DFT results

crystal; symmetry; system; expt.; functional; remark; result
trigonal Si3GeSn2; #156; -; -; PET-OMat-S (machine-learned potential); -; "GH 37.79 GPa; isotropic Young's modulus in the Voigt–Reuss–Hill (VRH) scheme 92.80 GPa; C11 111.7 GPa; C12 32.52 GPa; C13 25.13 GPa; C33 122.3 GPa"
tetragonal Al2AgLiSe4; #121; -; -; PET-OMAD-S (machine-learned potential); -; "GH 17.65 GPa; isotropic Young's modulus in the Voigt–Reuss–Hill (VRH) scheme 47.28 GPa; C11 65.57 GPa; C12 46.02 GPa; C13 38.79 GPa; C33 64.75 GPa"
Ba2NiSeO6; Fm-3m; -; -; HSE06; not the ground state; "GH 74.76 GPa; isotropic Young's modulus in the Voigt–Reuss–Hill (VRH) scheme 189.6 GPa; C11 198.8 GPa; C12 104.9 GPa; C44 102.1 GPa; largest on-site spin moment 1.787 μB"
tetragonal ordered AuIn0.5Ga0.5Te2; #121; -; -; MACE-MPA-0 (machine-learned potential); -; "GH 11.52 GPa; isotropic Young's modulus in the Voigt–Reuss–Hill (VRH) scheme 31.72 GPa; C11 50.96 GPa; C12 38.68 GPa; C13 37.99 GPa; C33 55.61 GPa"
TiV2C2; R-3m; -; -; PET-OMAD-S (machine-learned potential); -; "GH 114.8 GPa; isotropic Young's modulus in the Voigt–Reuss–Hill (VRH) scheme 293.1 GPa; C11 421.7 GPa; C12 103.1 GPa; C13 128.8 GPa; C33 408.6 GPa"
monoclinic PbBa2GeO6; #4; -; -; GGA-PBEsol; -; "GH 25.26 GPa; isotropic Young's modulus in the Voigt–Reuss–Hill (VRH) scheme 65.86 GPa; ν (Hill average) 0.303; longitudinal wave speed cL in a polycrystal 3.862 km s⁻¹; transverse elastic wave velocity in the polycrystal 2.051 km s⁻¹"
defect chalcopyrite Ga2ZnSe4; #82; -; -; PET-OMAD-S (machine-learned potential); -; "GH 26.96 GPa; isotropic Young's modulus in the Voigt–Reuss–Hill (VRH) scheme 66.29 GPa; C11 60.66 GPa; C12 27.52 GPa; C13 30.66 GPa; C33 70.08 GPa"
alpha-rhombohedral B; -; external pressure of 7.5 GPa; "B (phase not stated) at ambient pressure: shear modulus 179.2 GPa; B (rhombohedral, R-3m) at ambient pressure: Young's modulus 400 GPa"; PET-OMAD-S (machine-learned potential); -; "GH 222.0 GPa; isotropic Young's modulus in the Voigt–Reuss–Hill (VRH) scheme 496.2 GPa; C11 491.7 GPa; C12 72.10 GPa; C13 55.60 GPa; C33 602.1 GPa"
Zr3NiAuCuAl3; P-6; -; -; EAM (force field); -; "GH 16.00 GPa; isotropic Young's modulus in the Voigt–Reuss–Hill (VRH) scheme 45.76 GPa; C11 119.6 GPa; C12 95.21 GPa; C13 112.2 GPa; C33 129.5 GPa"
orthorhombic CrMg2SO8; #38; -; -; PET-OMAD-S (machine-learned potential); -; "GH 45.21 GPa; isotropic Young's modulus in the Voigt–Reuss–Hill (VRH) scheme 110.1 GPa; maximum zone-centre phonon frequency ω_max of the modelled cell 1177 cm-1; mixing enthalpy with respect to Cmcm MgCrO4 and Cmcm MgSO4 8.988 meV atom⁻¹; ν (Hill average) 0.218; longitudinal wave speed cL in a polycrystal 6.356 km s⁻¹"
triclinic ordered MoOBr0.5Cl3.5; #1; -; -; HSE06+D3(BJ); -; "GH 7.91 GPa; isotropic Young's modulus in the Voigt–Reuss–Hill (VRH) scheme 19.24 GPa; maximum zone-centre phonon frequency ω_max of the modelled cell 1054 cm-1; mixing enthalpy with respect to I4 MoOCl4 and I4 MoOBr4 1.852 meV atom⁻¹; ν (Hill average) 0.216"
rhombohedral ordered In0.6Al0.4P0.8As0.2; #160; -; -; PET-MAD-S 1.6 (machine-learned potential); -; "GH 34.74 GPa; isotropic Young's modulus in the Voigt–Reuss–Hill (VRH) scheme 89.06 GPa; C11 121.5 GPa; C12 45.15 GPa; C13 36.25 GPa; C33 134.3 GPa"
orthorhombic PbMn4Ca2Ge3; #38; -; -; PET-OMat-S (machine-learned potential); -; "GH 32.30 GPa; isotropic Young's modulus in the Voigt–Reuss–Hill (VRH) scheme 79.51 GPa; ν (Hill average) 0.231; longitudinal wave speed cL in a polycrystal 3.820 km s⁻¹; transverse elastic wave velocity in the polycrystal 2.260 km s⁻¹; θD^el 279.2 K"
orthorhombic AuAg3Y4Te2; #44; -; -; MACE-MPA-0 (machine-learned potential); -; "GH 22.27 GPa; isotropic Young's modulus in the Voigt–Reuss–Hill (VRH) scheme 59.60 GPa; maximum zone-centre phonon frequency ω_max of the modelled cell 200.2 cm-1; mixing enthalpy with respect to P-6m2 Y2Ag2Te and P-6m2 Y2Au2Te -9.763 meV atom⁻¹; ν (Hill average) 0.338; longitudinal wave speed cL in a polycrystal 3.615 km s⁻¹"
trigonal Bi2Ca2Sr; #164; -; -; PET-OMat-S+D3(BJ) (machine-learned potential); -; "GH 15.59 GPa; isotropic Young's modulus in the Voigt–Reuss–Hill (VRH) scheme 39.65 GPa; C11 54.17 GPa; C12 22.61 GPa; C13 22.41 GPa; C33 29.76 GPa"
orthorhombic IrVHf2O8; #35; -; -; PET-MAD-S 1.6 (machine-learned potential); -; "GH 98.95 GPa; isotropic Young's modulus in the Voigt–Reuss–Hill (VRH) scheme 258.9 GPa; ν (Hill average) 0.308; longitudinal wave speed cL in a polycrystal 6.337 km s⁻¹; transverse elastic wave velocity in the polycrystal 3.336 km s⁻¹; θD^el 494.4 K"
orthorhombic GeO2; #70; -; "GeO2 (amorphous): Young's modulus 43.1 GPa, Poisson's ratio 0.21, transverse speed of sound 2.21 km/s (290 K); GeO2 (amorphous, vitreous): shear modulus 18.1 GPa (298 K); GeO2 (rutile, P42/mnm): longitudinal speed of sound 8.56 km/s (293 K, Hill average of single-crystal elastic constants, ultrasonic pulse)"; PET-OMAD-S (machine-learned potential); -; "GH 88.55 GPa; isotropic Young's modulus in the Voigt–Reuss–Hill (VRH) scheme 227.5 GPa; maximum zone-centre phonon frequency ω_max of the modelled cell 790.5 cm-1; ν (Hill average) 0.285; longitudinal wave speed cL in a polycrystal 7.299 km s⁻¹; transverse elastic wave velocity in the polycrystal 4.004 km s⁻¹"
MgAl2SnO6; R3; -; -; MACE-MPA-0 (machine-learned potential); -; "GH 94.90 GPa; isotropic Young's modulus in the Voigt–Reuss–Hill (VRH) scheme 241.7 GPa; C11 336.2 GPa; C12 136.8 GPa; C13 87.46 GPa; C33 311.3 GPa"
Sr2CaPbTe4; P2/m; -; -; MACE-MPA-0 (machine-learned potential); -; "GH 22.13 GPa; isotropic Young's modulus in the Voigt–Reuss–Hill (VRH) scheme 55.02 GPa; ν (Hill average) 0.243; longitudinal wave speed cL in a polycrystal 3.486 km s⁻¹; transverse elastic wave velocity in the polycrystal 2.031 km s⁻¹; θD^el 203.0 K"
rhombohedral ordered Cs0.5RbNa1.5P; #166; -; -; MACE-MPA-0 (machine-learned potential); -; "GH 5.88 GPa; isotropic Young's modulus in the Voigt–Reuss–Hill (VRH) scheme 15.05 GPa; C11 16.92 GPa; C12 6.01 GPa; C13 7.27 GPa; C33 32.87 GPa"
monoclinic VNbCaO6; #8; -; -; PET-OMat-S+D3(BJ) (machine-learned potential); -; "GH 47.74 GPa; isotropic Young's modulus in the Voigt–Reuss–Hill (VRH) scheme 122.8 GPa; maximum zone-centre phonon frequency ω_max of the modelled cell 865.0 cm-1; ν (Hill average) 0.285; longitudinal wave speed cL in a polycrystal 6.375 km s⁻¹; transverse elastic wave velocity in the polycrystal 3.493 km s⁻¹"
Ni2PtPd; P4/mmm; -; -; SevenNet-0 (machine-learned potential); -; "GH 58.26 GPa; isotropic Young's modulus in the Voigt–Reuss–Hill (VRH) scheme 159.7 GPa; C11 257.8 GPa; C12 175.1 GPa; C13 192.2 GPa; C33 221.3 GPa"
monoclinic NbTa3CN3; #6; -; -; PET-OMAD-S (machine-learned potential); -; "GH 190.1 GPa; isotropic Young's modulus in the Voigt–Reuss–Hill (VRH) scheme 471.3 GPa; ν (Hill average) 0.240; longitudinal wave speed cL in a polycrystal 6.470 km s⁻¹; transverse elastic wave velocity in the polycrystal 3.784 km s⁻¹; θD^el 565.4 K"
rhombohedral ordered Cd0.5Zn0.5Ga2O4; #160; -; -; PET-MAD-S 1.6 (machine-learned potential); -; "GH 58.20 GPa; isotropic Young's modulus in the Voigt–Reuss–Hill (VRH) scheme 157.6 GPa; C11 278.6 GPa; C12 138.1 GPa; C13 124.0 GPa; C33 291.2 GPa"